According to PBEsol on HSE06 geometries, the germanium-nitrogen pair (Ge_{Al}–N_{O}) in α-Al2O3 (charge -1, spin 1/2, about C1 symmetry, nucleus: O with 3 Al at 1.79 to 1.91 Å, 2.39 Å from the atom with the most spin) (remark: this charge is never the stable one) has an a_iso(¹⁷O) of -72.8 MHz, an axial component of the ¹⁷O hyperfine tensor, (A∥ − A_iso)/2 of -13.7 MHz, a nuclear quadrupole coupling constant of ¹⁷O of 2.37 MHz and a spin-up minus spin-down electron count in the atom's Voronoi cell of 0.096 electrons.